crystal & functional & remark & log10 of the backward rate constant in s⁻¹ (300 °C, per site at unit coverages) \\
\hline
cyclo[C(CH$_{2}$CH$_{3}$)(SiH$_{3}$)CHCHCHCH]* → (EtCp)* + SiH$_{3}$* on the Ni/Si-terminated NiSi(010) surface (axes b < a < c) & harmonic transition-state theory on rev-vdW-DF2 & this method missed its lab check on barriers; a pose with a barely broken bond is lower & -0.2 \\